When monoclinic SrZnIn intermetallic in C2/m is calculated with r2SCAN+SOC, the volume per atom is 26.5 Å³ per atom.

We ran HSE on L12 Rh3V (uniaxial strain ∥ [111]: +0.75%) (remark: without LO-TO splitting) and found that its highest phonon wavenumber at q = 0 (without LO–TO splitting) is 251 cm⁻¹.

We ran MS0 on orthorhombic OsK2O2Br2Cl2 in Fmmm (remark: doubtful) and found that its electron band mass is 5.98 m_0.

When tetragonal NbRb2O3F in I4mm is calculated with vdW-DF3-opt1, the reciprocal of the direction-averaged inverse hole effective mass is 1.670 m_0.

When tetragonal cadmium lead arsenide CdPbAs2 in P-4m2 is calculated with DFT-LDA, the N(E) within ~0.2 eV of EF is 0.146 states/eV per atom, the Voigt–Reuss–Hill shear modulus is 19.36 GPa, the Young's modulus (Voigt–Reuss–Hill average) is 51.98 GPa, the single-crystal elastic constant C11 is 83.48 GPa, the single-crystal elastic constant C12 is 35.88 GPa and the single-crystal elastic constant C13 is 46.73 GPa.

We ran r²SCAN on tetragonal tungsten aluminum boride W8Al3B in P422 and found that its E_f is 0.11 eV per atom.

We ran r²SCAN on tetragonal GaCu2BSe4 in I-4 and found that its electron band mass is 0.13 m_0.

We ran r²SCAN on trigonal tin lead germanide SnPb3Ge4 in P3m1 and found that its N(E) within ~0.2 eV of EF is 0.229 states/eV per atom.

We ran HSE on monoclinic CdCu2SiSeTe3 in Cm (uniaxial strain ∥ [100]: -3%, transverse dimensions constant) and found that its wavenumber of the lowest-lying optical phonon at the Brillouin zone centre (negative if imaginary) is 42.96 cm⁻¹.

We ran r²SCAN on monoclinic AlGaAs2Sb4 in Cm and found that its theoretical density is 5.952 g/cm^3, its mean nearest-neighbour (NN) spacing is 2.678 Å, its lattice parameter a is 13.68 Å, its unit cell dimension b is 5.626 Å, its length of lattice vector c is 5.706 Å and its cell angle beta (conventional cell) is 111.2 °.

When AlGeTe3 in P-31m (on the lattice of AlSiTe3) is calculated with optPBE-vdW, the wavenumber of the lowest-lying optical phonon at the Brillouin zone centre (negative if imaginary) is 53.05 cm⁻¹.

When In3GaAsSb3 in R3m is calculated with GGA-PBEsol (remark: without LO-TO splitting), the highest phonon wavenumber at q = 0 (without LO–TO splitting) is 206 cm⁻¹.

When trigonal barium magnesium copper phosphide BaMgCu2P2 in P-3m1 (under biaxial strain of -0.5% in the (11-20) plane) is calculated with optB86b-vdW, the N(E) within ~0.2 eV of EF is 0.110 states/eV per atom.

We ran DFT-LDA on tetragonal GeSi7 in I-42m (under biaxial strain of +3% in the (001) plane) (remark: doubtful: the gap is so narrow that the bands may be crossed or inverted) and found that its calculated Eg (direct) is 0.190 eV.

When orthorhombic W3RhAl4 intermetallic in Cmmm is calculated with SCAN (remark: doubtful: it includes the strain energy of another functional's geometry), the E_f is -0.23 eV per atom.

When NaK2I3 in P-3m1 is calculated with GGA-PBEsol, the calculated Eg (direct) is 3.726 eV.